| formula | system | theory | remark | result |
|---|---|---|---|---|
| 2×1-reconstructed Si0.5Ge0.5(100) surface, one F per dimer atom | etch step (*Si)SiF3 + *Ge-F → *Si + *Ge + SiF4(g) (SiF4 leaving, with a neighbour's F; once the site has reacted with 2 F2), one Si at the site starts with bonds of 1.56, 1.59 and 1.60 Å to F and 2.34 Å to another Si, simulation cell of 1.22 nm² | RPBE//r2SCAN+rVV10 | not checked against measurements; one random arrangement of the alloy | reaction energy (to the separated products, at the best site found) -1.13 eV; reaction energy (to the adsorbed products, before desorption) -1.03 eV |
| reaction NH3* + Cl* → NH2* + HCl* on Si-terminated tetragonal MoSi2(112) | - | optB88-vdW//rev-vdW-DF2 | not checked against measurements | reaction energy (each species adsorbed separately) 1.12 eV |
| reaction Mo(CH2CHCH2)* + O* → Mo(CH2CHCH)* + OH* on the Mo(110) surface | - | rev-vdW-DF2 | this method puts whole depositions too far uphill | reaction energy (each species adsorbed separately) 0.88 eV |
| a-Al2O3 (7.2 OH/nm²) | reaction C8H17S* + H* → OctSH at a full inhibitor layer of 1-octanethiol (bound by OctSH + OH* → C8H17S* + H2O; 4.5 per nm²), 1.11 nm² supercell | HSE06-D3(BJ)//r2SCAN+rVV10 | r2SCAN+rVV10 missed its lab check on layers' densities and losses; one patch of a glass that a learned potential made; the slab has a lower form | reaction energy (to the adsorbed products) 0.76 eV; reaction energy (to the separated products) 1.64 eV; desorption energy of the gaseous product 0.88 eV |
| a-SiO2 (4.1 OH/nm²) | reaction C4H7O2* + H* → nPrCOOH at a full inhibitor layer of butanoic acid (bound by nPrCOOH + OH* → C4H7O2* + H2O; 3.4 per nm²), 1.45 nm² supercell | ωB97M-V//r2SCAN+rVV10 | r2SCAN+rVV10 missed its lab check on layers' densities and losses; one patch of a glass that a learned potential made; the slab has a lower form | reaction energy (to the separated products) 1.64 eV |
| amorphous SiOCN with 11% H (modelled as Si40O40N18C10H14) | reaction Si-O + HF → Si-F + H-O of one molecule with one Si-O bond, at one 1.63 Å bond picked for a low transition state, with the attacked Si bonded to 4 O, and the leaving O to 2 Si at an angle of 144° to the bond | PBE0-D3(BJ) on r2SCAN+rVV10 geometries | the same calculation in r2SCAN+rVV10 missed its lab check on reaction energies; the glass is a bond-switching model | reaction energy (from the free gas and the empty glass, negative if favourable) -1.16 eV |
| Re(0001) with 1.0 F per nm² on its terrace | etch step *ReO3 + *F → ReO3F(g) (the Re is an adatom, and takes F from the terrace), 1.05 nm² cell | RPBE//r2SCAN+rVV10 | not checked against measurements; a structure isn't fully relaxed | reaction energy (to the adsorbed product in its lowest form found) 0.07 eV; desorption energy of the gaseous product (from its lowest adsorbed form found) 0.67 eV |
| CCH2CH2CCCHCHC(ads) → CCHCH2CCCHCHC(ads) + H(ads) on the Ru(0001) surface | - | rev-vdW-DF2 | not checked against measurements | reaction energy (each species adsorbed separately) -0.14 eV |